DFT results

compound; case; theory; remark; C_Q(⁷¹Ga) [MHz]; asymmetry ηQ of the quadrupole coupling tensor
amorphous InGaZnO4 of low density (5.53 g/cm³); "Ga atom (bonded to 4 O; 3.61 Å from the defect) at an O vacancy (charge +2; the missing O was bonded to 2 In and 2 Zn; nearest metals In at 2.0 Å, Zn at 2.5 Å, In at 2.6 Å, Zn at 3.1 Å and Zn at 3.3 Å)"; r2SCAN; "such values missed their lab check; a learned potential made the glass; includes a lasting rearrangement of the glass; the sign means little, as η is near 1"; 13.8; 0.97